1. MgSn2GeO4 (I4mm): optB88-vdW (remark: doubtful: the cell and its end members may not have kept one structure) mixing enthalpy with respect to I4mm MgSn$_{3}$O$_{4}$ and I4mm MgGe$_{3}$O$_{4}$ 13.02 meV per atom
2. MgSnGe2O4 (I4mm): HSE06 (remark: doubtful: it includes the strain energy of another functional's geometry) mixing enthalpy with respect to I4mm MgSn$_{3}$O$_{4}$ and I4mm MgGe$_{3}$O$_{4}$ 11.54 meV per atom